First-principles data

- Ba2TlNbO6 (R-3), neutral H interstitial, 30-atom cell: DFT-HSE06 calculated largest E$_{g}$ near the Fermi energy 2.668 eV, calculated HOMO-LUMO gap 0.000 eV
- ordered Cd$_{0.4}$Zn$_{0.6}$S (Cm): DFT-r2SCAN calculated largest E$_{g}$ near the Fermi energy 2.053 eV, calculated HOMO-LUMO gap 2.053 eV
- In$_{5}$AlP$_{4}$As$_{2}$ (P$\bar{4}$m2): DFT-HSE06 calculated largest E$_{g}$ near the Fermi energy 1.237 eV, calculated HOMO-LUMO gap 1.237 eV
- Cd2Hg3ZnSe6 (P3m1): PBE0 calculated largest E$_{g}$ near the Fermi energy 1.174 eV, calculated HOMO-LUMO gap 1.174 eV
- Na$_{2}$Ba$_{2}$UO$_{2}$S$_{4}$ (P$\bar{1}$), neutral barium self-interstitial, supercell of 44 atoms: DFT-HSE06 (remark: doubtful) calculated largest E$_{g}$ near the Fermi energy 1.565 eV
- ordered ZrSe$_{1.5}$Te$_{0.5}$, neutral selenium vacancy (site 1 of 3) in a sheet, supercell of 36 atoms: DFT-HSE06 calculated largest E$_{g}$ near the Fermi energy 0.939 eV, calculated HOMO-LUMO gap 0.000 eV
- MgTlO$_{6}$I (P312), neutral helium interstitial, supercell of 27 atoms: DFT-r2SCAN calculated largest E$_{g}$ near the Fermi energy 1.026 eV, calculated HOMO-LUMO gap 1.026 eV
- MgZn$_{5}$O$_{6}$ (P$\bar{4}$m2), substitutional gallium impurity at the zinc site (site 1 of 3), 1/20 substitution: DFT-HSE06 calculated largest E$_{g}$ near the Fermi energy 2.255 eV, calculated HOMO-LUMO gap 0.000 eV
- Al$_{6}$PAsSb$_{4}$ (P1), neutral aluminum antisite on the phosphorus site, supercell of 48 atoms: DFT-HSE06 calculated largest E$_{g}$ near the Fermi energy 0.837 eV
- InGa$_{3}$Al$_{3}$Sb$_{7}$ (R3m), substitutional tin impurity at the antimony site (site 6 of 7), 1/28 substitution: DFT-HSE06 calculated largest E$_{g}$ near the Fermi energy 0.729 eV, calculated HOMO-LUMO gap 0.000 eV
- Ruddlesden-Popper Ba$_{2}$ZrO$_{4}$ (I4/mmm), substitutional palladium impurity at the zirconium site, 1/5 substitution: DFT-HSE06 calculated largest E$_{g}$ near the Fermi energy 3.701 eV, calculated HOMO-LUMO gap 3.701 eV
- Sr3Bi2S4Te2 (R-3m): r²SCAN+D3(BJ)-ATM calculated largest E$_{g}$ near the Fermi energy 1.372 eV, calculated HOMO-LUMO gap 1.372 eV